First-principles data

rev-vdW-DF2//r²SCAN+rVV10 gives the reaction Ru(PhEt)(Et-chd) → Ru(PhEt)* + Et-chd* (Ru(PhEt)(Et-chd) = (1-ethyl-1,4-cyclohexadiene)(ethylbenzene)ruthenium) at a full inhibitor layer of (dimethylamino)trimethylsilane (bound by SiMe3(NMe2) → SiC5H14N* + ½ H2; 1.9 per nm²) on bare Ru(0001) surface (1.57 nm² cell) (remark: not checked against measurements; a spectator ligand has slipped on or left its metal; the inhibitors move aside, over an unknown barrier) a reaction energy (from the separated reactants to the adsorbed products) of -0.33 eV.